{"formula": "Sc4PSeS2", "sg": "Imma", "xc": "r²SCAN", "volume [Å³/atom]": 18.8}
{"formula": "Ti3Co2IrRh3Al3", "sg": "Imm2", "xc": "GGA-PBEsol", "volume [Å³/atom]": 13.3}
{"formula": "Zr2B", "sg": "C2/m", "xc": "r²SCAN", "volume [Å³/atom]": 16.9}
{"formula": "SrCaAuZn", "sg": "Amm2", "xc": "GGA-PBEsol", "volume [Å³/atom]": 27.2}